Computed values

Q: What does MACE-MPA-0 (machine-learned potential) give for tetragonal Fe₄CoAs₄ [#87]?
A: The average volume per atom is 14 A^3/atom.

Q: What does LDA give for tetragonal ordered Sr₀.₇₅Ca₀.₂₅S [#123] (remark: doubtful)?
A: The electron effective mass is 0.38 mₑ.